First-principles data

According to LDA, boron-site carbon (C_B) in AlB2-type plutonium diboride (substituted fraction x = 1/24) (remark: not the ground state; doubtful: it includes the strain energy of another functional's geometry) has a substitution energy of 0.19 eV.

At the LDA level, a neutral chromium vacancy (V_Cr) in tetragonal CrTiN in P4/nmm (24-atom supercell) shows a near-Fermi-level density of states (DOS, window half-width ≈ 0.4 eV) of 0.571 states/eV per atom, a total magnetic moment per cell of 0.002 μB and a maximum spin magnetic moment on a single atom of 0.000 μB.

At the PBEsol+DMFT level, cubic Ir3Ru in Pm-3m shows a maximum dynamically screened moment of a d shell in the paramagnetic state of 0.149 μB, a largest instantaneous d-shell magnetic moment of 1.565 μB and a quasiparticle mass renormalisation of 1.063.

At the PET-OMAD-S+D3(BJ) (machine-learned potential) level, monoclinic Al3GaAs2Sb2 in Pm shows a cell volume per atom of 24.9 Å3/atom.

According to r²SCAN, tetragonal Al3Cu2Pt3 in P4mm has an a of 3.947 angstrom and a length of lattice vector c of 7.332 angstrom.

At the r²SCAN level, monoclinic BiAgBaSe3(010) surface in P21/m (4.3 Å thick film) shows a computed energy band gap of 1.92 eV.

At the r²SCAN level, tetragonal NbTl2CsTe4(100) surface in I-42m (20.5 Å thick film) shows an electron affinity (EA) of 3.92 eV.

According to GGA-PBEsol, tetragonal AuPd5Mg4(110) surface in P4/mmm (4.5 Å thick film) has a surface energy per unit area of 1.18 J/m^2.

At the HSE level, Pb substituting for Ge (site 1 of 2) in Ge3Te4 in R-3m (1 in 12) shows a near-Fermi-level density of states (DOS, window half-width ≈ 0.4 eV) of 0.458 states/eV per atom.

According to r²SCAN, Na substituting for Ca in Sr4CaO5 in I4/m (1 in 4) has an a of 8.054 angstrom, a length of lattice vector c of 5.107 angstrom, an avg. dopant–NN distance (6 neighbors) of 2.637 angstrom and a change in cell volume per atom of 0.346 %.

At the HSE level, oxygen-site nitrogen (N_O) in monoclinic IrK4O4 in C2/m (substituted fraction x = 1/16) (remark: doubtful: two programs disagree under PBEsol) shows a maximum spin magnetic moment on a single atom of 1.430 μB.

At the MS-PBEl level, tetragonal PtRhW(100) surface in I4mm (5.5 Å thick film) (remark: doubtful: it includes the strain energy of another functional's geometry) shows a surface energy per unit area of 2.84 J/m^2.